First-principles data

Cs2VI2Br4 [I4/mmm] / r2SCAN+U+rVV10 / cesium 5p occupation number per atom 6.0 / centroid of the occupied Cs 5p PDOS (E_VBM = 0) -7.17 eV / vanadium 3d occupation number per atom 3.4 / centroid of the occupied V 3d PDOS (E_VBM = 0) -2.62 eV / iodine 5p occupation number per atom 5.4 / centroid of the occupied I 5p PDOS (E_VBM = 0) -1.21 eV
ThFe2Ge2 [I4/mmm] / r2SCAN meta-GGA / mean Bader atomic volume of thorium 22.4 Å3 / mean Bader atomic volume of iron 13.5 Å3 / mean Bader atomic volume of germanium 19.4 Å3
AlCrF6 [Fm-3m] / HSE06 hybrid DFT / calculated E_gap 5.4 eV
Eu2CoAl4Ge2 [I4/mmm] / r2SCAN meta-GGA / formation enthalpy -0.6 eV/atom
Ba3Pd2Sn2 [Pbcm] / r2SCAN meta-GGA / minimum palladium–tin bond distance d_min 2.81 Å / minimum barium–palladium bond distance d_min 3.17 Å / minimum barium–tin bond distance d_min 3.39 Å
K2Pt(IO3)6 [R-3] / r2SCAN shifted to the HSE06 gap / E_onset (direct absorption, α = 1/μm) 4.15 eV / calculated excess of the optical onset over the energy gap 0.08 eV / E_onset (direct absorption, α = 10/μm) 4.58 eV / direct absorption coefficient at 589 nm 0.00 per μm / ideal solar cell efficiency for a 0.5 μm thick absorber with direct absorption only 0.0 %
Ba4Ti11O26 [P1] / r2SCAN meta-GGA / energy separation ΔE to the next valence band 0.01 eV
CaNiAsH2 [P6_3/mmc] / r2SCAN meta-GGA / formation enthalpy -0.6 eV/atom
Nd2MgNi2 [P4/mbm] / r2SCAN meta-GGA / volume 22 Å³/atom
Ce2MgCu2 [P4/mbm] / r2SCAN meta-GGA / plasma frequency 2.21 eV / Fermi velocity vF (rms) 2.12 ×10⁵ m/s / ρ0 × λ 24.8 ×10⁻¹⁶ Ω m² / smallest intraband plasma frequency 2.20 eV / maximum plasma frequency 2.23 eV / resistivity × MFP along the best axis 24.4 ×10⁻¹⁶ Ω m²
Cr2Pt9Ag [P4/mmm] / r2SCAN meta-GGA / Cr spin moment magnitude (with SOC) 3.16 μ_B
LaAu3In4 [P4/mmm] / r2SCAN meta-GGA / L* 82 / color coordinate a* 1 / CIELAB b* -2 / C*ab 2
Au2Bi [Fd-3m] / r2SCAN meta-GGA / reflectivity (450 nm) 57 % / reflectivity (550 nm) 52 % / reflectivity (633 nm) 52 % / reflectivity (650 nm) 53 %
MgV2O2F6 [P1] / r2SCAN+U / electron density-of-states effective mass 4.9 mₑ / 300 K effective density of conduction-band states NC 2.7e+20 per cm³ / energy distance to the next-lowest conduction band with the same spin orientation 0.87 eV / E_CBM(opposite spin) − E_CBM 0.86 eV / effective mass (holes) 26 mₑ / DOS effective mass m*_DOS (holes) 18 mₑ
Nb3VRu4 [P4/mmm] / r2SCAN meta-GGA / niobium 4d occupation number per atom 4.1 / centroid of the occupied Nb 4d PDOS (EF = 0) -2.88 eV / vanadium 3d occupation number per atom 3.7 / centroid of the occupied V 3d PDOS (EF = 0) -2.92 eV / ruthenium 4d occupation number per atom 7.3 / centroid of the occupied Ru 4d PDOS (EF = 0) -3.09 eV
C23H14O [P-1] / HSE06 hybrid DFT / calculated E_gap 2.5 eV